Simulation summary

Q: What does r2SCAN meta-GGA give for Mg3P2 in Ia-3?
A: The volumetric mass density is 2.07 g/cm^3, the formation energy with respect to competing phases is -212 meV per atom and the cohesive energy of the solid is 3.20 eV atom⁻¹.
When it is measured, the density is 2.06 g/cm³ (cubic, anti-Mn2O3 type).

Task: estimate the r2SCAN meta-GGA result for natroxalate (Na2C2O4).
Answer: volumetric mass density 2.39 g/cm^3, formation energy with respect to competing phases 22 meV per atom and cohesive energy of the solid 5.24 eV atom⁻¹

Task: estimate the r2SCAN meta-GGA result for BiPd6Fe in P4/mmm, no. 123.
Answer: volumetric mass density 11.87 g/cm^3, formation energy with respect to competing phases 13 meV per atom, cohesive energy of the solid 4.13 eV atom⁻¹ and D(E_F) 0.38 per eV per atom

Task: estimate the r2SCAN+rVV10 result for NaAlTe2 in I4/mcm.
Answer: volumetric mass density 4.41 g/cm^3, formation energy with respect to competing phases -4 meV per atom and cohesive energy of the solid 3.27 eV atom⁻¹